{"formula": "silicon (001) (clean, 2x1 reconstruction)", "case": "band of the symmetric Si-H stretch of SiH3 bonded to Ge (one mode per cell) at the reacting site after the step SiH4(g) → SiH3* + H* (at neighbouring atoms of two dimers in one row (bare Si and bare Ge)), cell area 2.4 nm²", "xc": "rev-vdW-DF2", "remark": "the product may have lower forms", "ν̃_harm [cm-1]": 2131}
{"formula": "a-SiO2 (4.1 OH/nm²)", "case": "gain peak (mostly the O-H stretch of weakly hydrogen-bonded OH bonded to Si) in the infrared difference spectrum (after less before, reacting groups only, field normal to the surface, 20 cm-1 line width) of the step O-H* + Si(nPr)Cl3 → O-Si(nPr)Cl2* + HCl, cell area 1.5 nm²", "xc": "r2SCAN+rVV10", "remark": "such values missed their lab check in r2SCAN+rVV10; one small patch, and a learned potential made the glass; the product may have lower forms", "ν̃_harm [cm-1]": 3671}
{"formula": "NH2/NH-terminated β-Si3N4(0001) (6.0 NH2 nm⁻², 6.0 NH nm⁻²)", "case": "gain peak (mostly the N-H stretch of weakly hydrogen-bonded NH bonded to two Si) in the infrared difference spectrum (after less before, reacting groups only, field normal to the surface, 20 cm-1 line width) of the step N-H* + SiH2I2 → N-SiH2I* + HI, cell area 1.5 nm²", "xc": "r2SCAN+rVV10", "remark": "such values missed their lab check in r2SCAN+rVV10; the product may have lower forms", "ν̃_harm [cm-1]": 3471}